Simulation summary

r²SCAN+rVV10 predicts that the reaction Hf(OiPr)4 → C12H27HfO4* + H* (by C-H scission; Hf(OiPr)4 = tetraisopropoxohafnium) at a full inhibitor layer of aniline (bound by aniline → C6H6N* + ½ H2; 2.0 per nm²) on bare W(110) surface (cell footprint 1.48 nm²) has a Bader charge of the reacting W atom at the transition state of 0.21 e, a Bader charge of the reacting C atom at the transition state of -0.20 e and a Bader charge of the reacting H atom at the transition state of -0.12 e.
r²SCAN gives heavily bismuth-doped InAs (F-43m, 1.1×10²¹ dopant atoms/cm³ on 6.25% of the arsenic sites) (ordered neutral dopants, r2SCAN+rVV10 lattice parameters of the pristine host, spin-orbit coupling neglected) (remark: not checked against measurements) a dopant scattering potential for electrons (rms matrix element times cell volume, between states 1.03 Å⁻¹ apart and 1.19 eV from the band edge) of 27 eV Å³.
GGA-PBEsol predicts that ZnInGaO4 (R3m) (ordered model) has an on-site force constant of Ga (softest direction) of 16.4 eV/Å², an on-site force constant of Ga (intermediate direction) of 19.1 eV/Å² and an on-site force constant of Ga (stiffest direction) of 19.1 eV/Å².
HSE06-D3(BJ)//r²SCAN+rVV10 predicts that the etch step *Al + *NH + HCl(g) + H2O(g) → *Al-Cl + *NH-H + H2O(g) (HCl splitting its H-Cl bond over Al and NH, with H2O as the proton's relay) on AlN(10-10) with all outermost Al and N atoms singly capped by F and H respectively (computational cell spanning 0.93 nm² in the surface plane) has a calculated gap of the thin slab with its surface states (before the step) of 6.05 eV, a highest occupied level of the slab (before the step, relative to vacuum) of -9.18 eV, a lowest unoccupied level of the slab (before the step, relative to vacuum) of -3.14 eV, a calculated gap of the thin slab with its surface states (at the transition state) of 6.02 eV, a calculated gap of the thin slab with its surface states (after the step, with any gaseous product gone) of 6.03 eV and a highest occupied level of the slab (after the step, with any gaseous product gone, relative to vacuum) of -9.38 eV.